Simulation summary

* CuMgBa in P4/nmm, #129, cell parameters taken from BaMgAu: DFT-PBEsol density of electronic states g(E) within roughly 0.2 eV on either side of the Fermi level 0.809 states/eV per atom
* SnNa2MgTe4 in I-4, #82: DFT-r2SCAN (remark: doubtful: it relaxed to a cell whose proportions differ from the given one's by over 8%) calculated minimum direct band gap 1.864 eV
* Al2ScN3 in Amm2, #38: DFT-r2SCAN CBM effective mass 0.65 m_e
* MoW4Nb3 in P4/mmm, #123: TPSS atomic volume 17 A^3/atom
* Ca2TeF2 in P-3m1, #164, biaxially strained by -1.5% in the (11-20) plane: DFT-HSE06 atomic volume 21 A^3/atom
* CuPt4Ni3 in P4/mmm, #123, +1% [001] uniaxial strain: DFT (LDA) atomic volume 13 A^3/atom
* C4H5N3O5 in P-1, #2, P = 3 GPa: HISS calculated minimum direct band gap 3.914 eV
* In7Te in Fm-3m, #225: PBEsol+D3(BJ) (remark: doubtful: the k-mesh, or the interpolation on it, may be too coarse) density of electronic states g(E) within roughly 0.2 eV on either side of the Fermi level 0.386 states/eV per atom
* ordered HfSe1.75Te0.25 in P3m1, #156, cell parameters taken from Pt4Se7Te: r2SCAN+D3(BJ) average nearest-neighbor distance 2.618 Å, avg. NN distance at the Hf site (6 neighbors) 2.627 Å
* Sn2AuPdAg2 in P4/nmm, #129, cell parameters taken from Cu2PdAuSn2: rMS-RPBEl calculated electronic band gap 0.0 eV
* Ti2HfMoC4 in C2/m: DFT-PBEsol elastic-constant Debye temperature TD 742.8 K
* Hg2PbSSe2 in Cmc21, #36: DFT (LDA) atomic volume 29 A^3/atom